Simulation summary

CSiO₄ (space group I4₁md, no. 109), P(O) (1-fold site), 1 out of 16 | DFT (LDA) (remark: doubtful: it includes the strain energy of another functional's geometry) | substitution energy 6.74 eV
GaAlSb₂ (space group P4̄m2, no. 115), Zn(Ga), 1 out of 8 | BLYP (remark: doubtful: it includes the strain energy of another functional's geometry) | substitution energy 0.45 eV
Sr2NiMoO6 (space group I4/m), In substituting for Ni, 1 in 4 | DFT-PBEsol (remark: doubtful) | substitution energy -1.06 eV
NbW₂MoS₈ (space group P3m1, no. 156), In(W) (site 1 of 2), 1 out of 6 | r2SCAN+rVV10 (remark: doubtful: it includes the strain energy of another functional's geometry) | substitution energy 4.45 eV
Mg₃Zn₂O₅ (space group R3̄m, no. 166), Al(Zn), 1 out of 8 | PBE+D3(BJ) (remark: doubtful: it includes the strain energy of another functional's geometry) | substitution energy -1.36 eV
HfTiSe4 (space group P-3m1), Sb substituting for Ti, 1 in 4 | PBE+D3(BJ) | substitution energy 2.96 eV
trigonal Ge₂Sc₂Te₅ (space group P3̄m1, #164), Hg substituting for Sc, on 1 of 8 sublattice sites | SCAN (remark: doubtful: it includes the strain energy of another functional's geometry) | substitution energy 3.14 eV
PtCuAl₄ (space group R3̄m, no. 166), Cd(Al) (4-fold site), 1 out of 16 | r2SCAN+D3(BJ) | substitution energy 1.28 eV
Ti₂SiGe (space group Pmmm, no. 47), In(Si), 1 out of 8 | DFT-PBEsol | substitution energy 1.23 eV
Ta₂N (tantalum heminitride) (space group P3̄m1, no. 164), P(N), 1 out of 9 | MACE-MPA-0 (machine-learned potential) | substitution energy 2.03 eV
In₂GaAlSb₄ (space group P1, no. 1), Hg(Ga), 1 out of 4 | PET-MAD-S 1.6+D3(BJ) (machine-learned potential) | substitution energy 0.78 eV
HfNI (hafnium nitride iodide) (space group R3̄m, no. 166), Zr(Hf), 1 out of 8 | PET-MAD-S 1.6+D3(BJ) (machine-learned potential) | substitution energy -0.03 eV